Task: estimate the DFT-r2SCAN result for Sr2Nb2O7 (Cmcm).
Answer: average Bader volume of Sr 16.8 Å³, average Bader volume of Nb 9.0 Å³ and average Bader volume of O 14.6 Å³

Task: estimate the r2SCAN+rVV10 result for triclinic C$_{17}$H$_{12}$Cl$_2$N$_2$O$_2$Pb (P$\bar{1}$).
Answer: number of 3p electrons per chlorine atom in filled states 5.3 and normalized first moment of the occupied Cl 3p projected density of states about the VBM -2.07 eV

Task: estimate the r2SCAN+rVV10 result for monoclinic C$_9$H$_{16}$N$_2$O$_7$S (P2$_1$).
Answer: average Bader volume of C 8.5 Å³, average Bader volume of H 5.1 Å³, average Bader volume of O 18.0 Å³, average Bader volume of N 11.6 Å³ and average Bader volume of S 5.0 Å³

Q: What does DFT-r2SCAN give for hexagonal PtAu$_3$ (P$\bar{6}$m2)?
A: The formation energy is 0.0 eV/atom.